DFT results

r2SCAN meta-GGA run on SrN₂ (space group I4/mmm) finished: elastic shear modulus = 38 GPa, Young's modulus = 98 GPa
r2SCAN+rVV10 run on BaSe₂ (space group C2/c) finished: elastic shear modulus = 13 GPa, Young's modulus = 35 GPa
r2SCAN meta-GGA run on TlBaBiTeO₆ (space group F4̄3m) finished: elastic shear modulus = 57 GPa, Young's modulus = 149 GPa
r2SCAN+U run on Mn₃₅Sb₂O₄₀ (space group P1̄) finished: elastic shear modulus = 59 GPa, Young's modulus = 156 GPa
r2SCAN meta-GGA run on Al4GeO8 (space group P21/c) finished: elastic shear modulus = 161 GPa, Young's modulus = 398 GPa
r2SCAN+D4 run on HfSiTe (space group P3̄m1) finished: elastic shear modulus = 18 GPa, Young's modulus = 48 GPa
r2SCAN meta-GGA run on BAsO₄ (space group C222₁) finished: elastic shear modulus = 56.3 GPa, Young's modulus = 123 GPa
r2SCAN meta-GGA run on Cd2SnGeN4 (space group Pmn21) finished: elastic shear modulus = 59 GPa, Young's modulus = 156 GPa